Calculated properties

Task: estimate the PET-OMat-S (machine-learned potential) result for CoNi4Si10 in R-3m.
Answer: softest optical mode frequency at q = 0 (negative if unstable) 56.48 cm-1